First-principles data

| Crystal | Case | Theory | Remark | Stable charge state at the VBM of 4H-SiC [e] | Thermodynamically stable charge state with the Fermi level at the 4H-SiC CBM [e] |
|---|---|---|---|---|---|
| O vacancy close to the interface between SiO2 and 4H-SiC(1-100) | site in the amorphous SiO2 film, 1.3 Å off interface 1, CN = 2 (Si) | HISS | one site in one model; shallow levels aren't counted; its rebonding leaves an atom further out short of a bond | 2 | 0.00 |